r2SCAN+rVV10//rev-vdW-DF2 run on Al(C2H5)2(dmap) adsorbed on Al-terminated Ni2Al3(10-11), dmap: 1-dimethylamino-2-propoxide (remark: the same calculation in rev-vdW-DF2 missed its lab check on binding energies) finished: harmonic ΔG_ads at 200 °C, 10 Pa = -0.61 eV, harmonic ΔG_ads at 300 °C, 10 Pa = -0.32 eV, harmonic ΔG_ads at 400 °C, 10 Pa = -0.03 eV
optB88-vdW//rev-vdW-DF2 run on Cu(Me-amd) adsorbed on Al/Cu-terminated θ-CuAl2(101), Me-amd: N,N'-dimethylacetamidinate (remark: the same calculation in rev-vdW-DF2 missed its lab check on binding energies) finished: harmonic ΔG_ads at 200 °C, 10 Pa = -3.20 eV, harmonic ΔG_ads at 300 °C, 10 Pa = -2.89 eV, harmonic ΔG_ads at 400 °C, 10 Pa = -2.59 eV